First-principles data

At the r²SCAN+rVV10 level, the reaction Si2H6(g) → SiH3* + SiH3* (dissociative adsorption; the two halves go to the two atoms of one dimer) at whichever two nearby dimer atoms give the lowest path (bare Ge and bare Ge) on clean germanium (001) surface with a 2×1 reconstruction (2.56 nm² cell) shows a length of the new Si-Ge bond in the product (shorter of two) of 2.37 Å and a length of the new Si-Ge bond in the product (longer of two) of 2.38 Å.